Simulation summary

AuCu3 (space group No. 194), neutral Cu-on-Au antisite defect, 24-atom simulation cell | SCAN (remark: doubtful) | density of electronic states g(E) within roughly 0.4 eV on either side of the Fermi level: 0.318 states/eV per atom
Y3Ir2RhZn3 (space group No. 189), Pd-for-Ir substitution, Pd doping level: 8.33% | LDA | density of electronic states g(E) within roughly 0.4 eV on either side of the Fermi level: 0.497 states/eV per atom